First-principles data

Task: estimate the GGA-PBEsol result for cation-codoped polar orthorhombic ZrO2 containing In (6.25% of cation sites) and Ta (6.25% of cation sites) (stress-free, one quasi-random Zr28In2Ta2O64 cell).
Answer: mean static permittivity (at fixed strain) 26.4, static permittivity along the long axis a (at fixed strain) 22.7, static permittivity along b (at fixed strain) 29.0 and static permittivity along the polar axis c (at fixed strain) 27.5

Task: estimate the GGA-PBEsol result for polar orthorhombic (Pca21) HfO2 with La on 3.12% of the cation sites and F on 1.56% of the anion sites (stress-free, one quasi-random Hf31LaO63F cell, uniform polarization reversal with the polar and spacer layers swapping roles) (remark: the same calculation in r2SCAN+rVV10 missed its lab check; real films switch at far lower fields).
Answer: intrinsic coercive field from the path's steepest slope (forward) 15.5 MV/cm and intrinsic coercive field from the path's steepest slope (backward) 14.1 MV/cm

Task: estimate the r2SCAN+rVV10 result for an inhibitor layer of hexamethyldisilazane (bound by SiMe3(NHSiMe3) → Si2C6H18N* + ½ H2) on clean Ru(0001) surface (1.57 nm² cell, 0.6 molecules per nm²).
Answer: work function 3.97 eV

Q: What does r2SCAN+rVV10 give for one triplet O2 molecule in glassy SiO2 (at one cell's lowest site, centred 2.94 Å from the nearest atom of the undisturbed glass, closest contact O to O 2.97 Å) (remark: not checked against measurements; a learned potential made the glass; the search can miss sites where the gas takes an electron or reacts)?
A: The solution energy (from the free gas, negative if bound) is -0.27 eV and the zero-point correction to the solution energy is 0.02 eV.